DFT results

compound  symmetry  method  polycrystalline shear modulus in the Voigt-Reuss-Hill approximation [GPa]  Young's modulus (Voigt–Reuss–Hill average) [GPa]  c11 [GPa]  c12 [GPa]  c13 [GPa]  c33 [GPa]
Al5InPSb5  P3m1, no. 156  PET-OMat-S (machine-learned potential)  26.25  66.80  86.39  30.94  26.56  100.0